Simulation summary

HSE06 ΔSCF on r²SCAN+rVV10 geometries gives a C atom (in C5H8O2; bonded to 2 C and O) of reacted acetylacetone (enol) (turned into C6H11O2 (with CH3 from the slab, on Si)) on TMS-silylated amorphous SiO2 with 2.1 O-SiMe3 and 2.1 OH per nm² (areal coverage of 0.69 per square nanometer) (remark: not checked against measurements; one small patch, and a learned potential made the glass; the surface is metastable, as it has a lower form; other products may be lower) a C 1s binding energy shift vs. gas-phase acetylacetone (reference C bonded to O and 2 C, bond lengths to non-H atoms 1.31, 1.38 and 1.49 Å) of -1.88 eV. PBEsol ΔSCF on r²SCAN+rVV10 geometries gives a C atom (bonded to H and 2 C, and to W of the surface; C-C 1.47 to 1.49 Å, C-surface W 2.11 Å) of intact adsorbed Mo(C6H6)2 on bare W(110) slab (areal coverage of 0.88 per square nanometer) (remark: not checked against measurements; partly dissociated, with a bond stretched by over 18%) a core-level C 1s binding-energy shift (relative to C bonded to H, 2 C and Mo in gaseous Mo(C6H6)2, after adding the adsorbate-free surface's work function) of -1.07 eV. PBEsol ΔSCF on r²SCAN+rVV10 geometries predicts that a C atom (in C7H12HfNO; bonded to 3 H and N; one of 2 alike) of the adsorbed product of the step O-Hf(C5H5)(NMe2)2* + H2O → O-Hf(C5H5)(NMe2)(OH)* + HNMe2 (earlier: HfCp(NMe2)3 binds at O-H and loses NMe2 as HNMe2) on hydroxyl-covered monoclinic HfO2(001) with a bridging OH density of 7.6 × 10¹⁴ cm⁻² (areal coverage of 0.95 per square nanometer) (remark: not checked against measurements; the product may have lower forms) has a C 1s core-level shift (CLS) from the C site with 3 H and one N as bonded neighbors in gas-phase Hf(C5H5)(NMe2)3 of -0.41 eV. PBEsol ΔSCF on r²SCAN+rVV10 geometries predicts that a C atom (in C13H17HfO; bonded to H, 2 C and Hf; one of 8 alike) of reacted Hf(MeCp)2Me(OMe) (split into C13H17ClHfO (with Cl from the slab, with no bond to the surface) and CH3 (on Si)) on Si(100)-(2×1), with one Cl on each dimer atom (coverage 0.42 per nm²) (remark: not checked against measurements; other products may be lower) has a core-level C 1s binding-energy shift (relative to C bonded to H, 2 C and Hf in gaseous Hf(MeCp)2Me(OMe), a mean over 8 such atoms) of -0.48 eV. PBEsol ΔSCF on r²SCAN+rVV10 geometries gives a C atom (in C4H9S; bonded to 3 H and C) of reacted BuSH (split into C4H9S (on Zr) and H (on O)) on bare monoclinic ZrO2(-111) (coverage 0.75 per nm²) (remark: not checked against measurements; other products may be lower) a core-level C 1s binding-energy shift (relative to C bonded to 3 H and C in gaseous BuSH) of -0.81 eV. HSE06 ΔSCF on r²SCAN+rVV10 geometries gives a C atom (in C6H18HfN3; bonded to 3 H and N; one of 6 alike) of the adsorbed product of the step N-H* + Hf(NMe2)4 → N-Hf(NMe2)3* + HNMe2 on β-Si3N4 (10-10) with surface densities of 4.5 nm⁻² for NH2 and 4.5 nm⁻² for NH (areal coverage of 0.76 per square nanometer) (remark: not checked against measurements; the product may have lower forms) a core-level C 1s binding-energy shift relative to C bonded to 3 H and N in gaseous Hf(NMe2)4, a mean over 8 such atoms of -1.47 eV. r²SCAN ΔSCF on r²SCAN+rVV10 geometries predicts that a C atom (bonded to H, 2 C and Ru; one of 10 alike) of intact adsorbed RuCp2 on bare amorphous Al2O3 (coverage 0.90 per nm²) (remark: not checked against measurements; one small patch, and a learned potential made the glass; a bond of the surface opens) has a core-level C 1s binding-energy shift (relative to C bonded to H, 2 C and Ru in gaseous RuCp2) of 1.78 eV, an initial-state part of the C 1s shift (relative to C bonded to H, 2 C and Ru in gaseous RuCp2) of 2.62 eV and a final-state (screening) part of the C 1s shift (relative to C bonded to H, 2 C and Ru in gaseous RuCp2) of -0.84 eV. PBEsol ΔSCF on r²SCAN+rVV10 geometries predicts that a C atom (in C8H20N2Si; bonded to 2 H, N and C; C-N 1.50 Å, C-C 1.52 Å; one of 2 alike) of reacted SiH2(NEt2)2 (split into C8H20N2Si (on O and Ru) and 2 × H (on Ru)) on Ru(0001), with a quarter layer of O in hcp hollows (2×2) (coverage 0.57 per nm²) (remark: not checked against measurements; other products may be lower) has a core-level C 1s binding-energy shift (relative to C bonded to 2 H, N and C in gaseous SiH2(NEt2)2, after adding the adsorbate-free surface's work function) of -0.51 eV. RPBE ΔSCF on r²SCAN+rVV10 geometries gives a C atom (bonded to 3 H and C; 2.8 Å above the adsorbate-free surface's top heavy atom) of intact adsorbed dicobalt hexacarbonyl tert-butylacetylene on bare Cu(111) slab (areal coverage of 0.67 per square nanometer) (remark: not checked against measurements; partly dissociated, with a bond stretched by over 18%) a core-level C 1s binding-energy shift (relative to C bonded to 3 H and C in gaseous CCTBA, after adding the adsorbate-free surface's work function) of -1.84 eV.